DFT results

B3LYP-D4/C-PCM with no outer waters predicts that the aqueous [Nb(C6H4O2)(C6H5O2)(OH)2(H2O)] complex (distorted octahedral, singlet, ligand bound by 3 phenolic O, protonated at phenolic O; ligand, in any protonation state: catecholate) has a highest harmonic wavenumber of 3805 cm-1.
B3LYP-D4/C-PCM with no outer waters gives aqueous [Ce(C2H4O7P2)(H2O)4]⁻ (roughly pentagonal bipyramidal, doublet, ligand bound by 3 phosphoryl O, protonated at alcohol O; ligand, in any protonation state: 1-hydroxyethane-1,1-diphosphonate) a highest harmonic wavenumber of 3835 cm-1.
B3LYP-D4/C-PCM with no outer waters predicts that the aqueous [Hf(C6H5O)(OH)3(H2O)2] complex (distorted octahedral, singlet, ligand bound by 1 phenolic O; ligand, in any protonation state: phenolate) has a highest harmonic wavenumber of 3854 cm-1.
B3LYP-D4/C-PCM with no outer waters predicts that Ce(C6H6O7)(H2O)5²⁺ (aq) (square antiprismatic, singlet, ligand bound by 1 alcohol O and 2 carboxyl O, protonated at carboxyl O ×2; ligand, in any protonation state: citrate) has a highest harmonic wavenumber of 3821 cm-1.
B3LYP-D4/C-PCM with no outer waters predicts that the aqueous [Sc(C2H4NO2)2(H2O)3]⁺ ion (capped octahedral, singlet, ligand bound by 2 amine N and 2 carboxyl O; ligand, in any protonation state: glycinate) has a highest harmonic wavenumber of 3830 cm-1.
B3LYP-D4/C-PCM with no outer waters predicts that the aqueous [Ag(C3H4N2)2]⁺ ion (linear, singlet, ligand bound by 2 ring N, protonated at ring N ×2; ligand, in any protonation state: imidazole) has a highest harmonic wavenumber of 3595 cm-1.
B3LYP-D4/C-PCM with no outer waters gives the aqueous [Cu(C3H4N2)2(OH)(H2O)2]⁺ ion (square pyramidal, doublet, ligand bound by 2 ring N, protonated at ring N ×2; ligand, in any protonation state: pyrazole) a highest harmonic wavenumber of 3843 cm-1.
B3LYP-D4/C-PCM with no outer waters gives aqueous [Sn(C6H5O7)(OH)3]²⁻ (octahedral, singlet, ligand bound by 1 alcohol O and 2 carboxyl O, protonated at carboxyl O; ligand, in any protonation state: citrate) a highest harmonic wavenumber of 3795 cm-1.
B3LYP-D4/C-PCM with no outer waters predicts that aqueous [Ir(C3H2O4)(H2O)4]⁺ (octahedral, singlet, ligand bound by 2 carboxyl O; ligand, in any protonation state: malonate) has a highest harmonic wavenumber of 3766 cm-1.
B3LYP-D4/C-PCM with no outer waters predicts that the aqueous [Bi(C2H5O7P2)(H2O)4] complex (roughly pentagonal bipyramidal, singlet, ligand bound by 1 alcohol O and 2 phosphoryl O, protonated at phosphoryl O ×2; ligand, in any protonation state: 1-hydroxyethane-1,1-diphosphonate) has a highest harmonic wavenumber of 3834 cm-1.
B3LYP-D4/C-PCM with no outer waters predicts that the aqueous [Zr(C4H5NO4)(OH)2(H2O)2] complex (pentagonal bipyramidal, singlet, ligand bound by 1 amine N and 2 carboxyl O; ligand, in any protonation state: iminodiacetate) has a highest harmonic wavenumber of 3832 cm-1.
B3LYP-D4/C-PCM with no outer waters predicts that [Ge(C3H4O3)(OH)4]²⁻(aq) (octahedral, singlet, ligand bound by 1 alcohol O and 1 carboxyl O; ligand, in any protonation state: L-lactate) has a highest harmonic wavenumber of 3810 cm-1.